non-polar orthorhombic (Pbcn) HfO2 with Cd on 6.25% of the cation sites and compensating vacancies on 3.12% of the O sites, stress-free, one quasi-random Hf30Cd2O62 cell by HSE06 on r²SCAN+rVV10 geometries (remark: not checked against measurements) => energy relative to the polar Pca21 phase 48.3 meV per formula unit
Ca/W-codoped Hf0.5Zr0.5O2 in the antipolar Pbca phase, 6.25 cation% Ca and 6.25 cation% W, fully relaxed Hf14Zr14Ca2W2O64 supercell, one special quasi-random structure by PBEsol (remark: not checked against measurements) => energy relative to the polar Pca21 phase -12.5 meV per formula unit
P21/c-phase HfO2 with 6.25% of the cation sites taken by Y and 3.12% of the anion sites taken by F, fully relaxed Hf30Y2O62F2 supercell, one special quasi-random structure by r²SCAN+rVV10 (remark: not checked against measurements) => energy relative to the polar Pca21 phase -35.5 meV per formula unit
tetragonal (P42/nmc) ZrO2 with Y on 6.25% of the cation sites, Gd on 6.25% of the cation sites and compensating vacancies on 3.12% of the O sites, stress-free, one quasi-random Zr28Y2Gd2O62 cell by PBEsol (remark: the same calculation in r2SCAN+rVV10 missed its lab check; a more distorted form of the stress-free polar phase is lower) => energy relative to the polar Pca21 phase -51.2 meV per formula unit
antipolar Pbca phase of HfO2 with 6.25% Te substitution on the cation sublattice, fully relaxed Hf30Te2O64 supercell, one special quasi-random structure by LDA (remark: not checked against measurements) => energy relative to the polar Pca21 phase -10.3 meV per formula unit
Y-doped monoclinic HfO2 (P21/c) with Y on 12.5% of cation sites and charge-compensating vacancies on 3.12% of O sites, fully relaxed Hf28Y4O62 supercell, one special quasi-random structure by LDA (remark: not checked against measurements) => energy relative to the polar Pca21 phase -21.2 meV per formula unit
monoclinic (P21/c) ZrO2 with La on 6.25% of the cation sites and Nb on 6.25% of the cation sites, stress-free, one quasi-random Zr28La2Nb2O64 cell by LDA (remark: not checked against measurements) => energy relative to the polar Pca21 phase -19.7 meV per formula unit
monoclinic (P21/c) ZrO2 with Y on 6.25% of the cation sites, compensating vacancies on 1.56% of the O sites and uncompensated vacancies on 1.56% of the O sites, stress-free, one quasi-random Zr30Y2O62 cell by LDA (remark: not checked against measurements) => energy relative to the polar Pca21 phase -23.5 meV per formula unit
monoclinic (P21/c) HfO2 with Cd on 3.12% of the cation sites and compensating vacancies on 1.56% of the O sites, stress-free, one quasi-random Hf31CdO63 cell by r2SCAN (remark: not checked against measurements) => energy relative to the polar Pca21 phase -59.6 meV per formula unit
tetragonal (P42/nmc) ZrO2 with Y on 18.8% of the cation sites and compensating vacancies on 4.69% of the O sites, stress-free, one quasi-random Zr26Y6O61 cell by r2SCAN (remark: the same calculation in r2SCAN+rVV10 missed its lab check; the polar phase is strongly distorted; a more distorted form of the stress-free polar phase is lower; the tetragonal cell has distorted in this method; nearer to cubic than to tetragonal) => energy relative to the polar Pca21 phase -66.4 meV per formula unit
monoclinic (P21/c) Hf0.5Zr0.5O2 with La on 6.25% of the cation sites, Al on 6.25% of the cation sites and compensating vacancies on 3.12% of the O sites, stress-free, one quasi-random Hf14Zr14La2Al2O62 cell by HSE06 on r²SCAN+rVV10 geometries (remark: not checked against measurements; the polar phase is strongly distorted) => energy relative to the polar Pca21 phase -36.8 meV per formula unit
antipolar orthorhombic (Pbca) Hf0.5Zr0.5O2 with Sm on 18.8% of the cation sites and compensating vacancies on 4.69% of the O sites, stress-free, one quasi-random Hf13Zr13Sm6O61 cell by PBEsol (remark: not checked against measurements; the polar phase is strongly distorted; a more distorted form of the stress-free polar phase is lower; the antipolar phase is strongly distorted) => energy relative to the polar Pca21 phase -19.6 meV per formula unit
tetragonal (P42/nmc) Hf0.5Zr0.5O2 co-doped with Al on 12.5% and Ce on 6.25% of the cation sites, with compensating vacancies on 3.12% of the O sites, fully relaxed Hf13Zr13Al4Ce2O62 supercell, one special quasi-random structure by r²SCAN+rVV10 (remark: this method missed its lab check; the tetragonal cell is distorted, and is tetragonal only on average) => energy relative to the polar Pca21 phase -52.3 meV per formula unit
monoclinic ZrO2, space group P21/c, with Si substituted on 3.12% of the cation sublattice, fully relaxed Zr31SiO64 supercell, one special quasi-random structure by r2SCAN (remark: not checked against measurements) => energy relative to the polar Pca21 phase -47.7 meV per formula unit
antipolar orthorhombic (Pbca) ZrO2 with Ce on 12.5% of the cation sites, with the dopants filling adjacent cation planes in turn, normal to the polar phase's a axis, supercell of Zr28Ce4O64, σij = 0 for all components by HSE06 on r²SCAN+rVV10 geometries (remark: not checked against measurements) => energy relative to the polar Pca21 phase -2.2 meV per formula unit
antipolar Pbca phase of ZrO2 with 9.38% Ce substitution on the cation sublattice, fully relaxed Zr29Ce3O64 supercell, one special quasi-random structure by PBEsol (remark: not checked against measurements) => energy relative to the polar Pca21 phase -5.6 meV per formula unit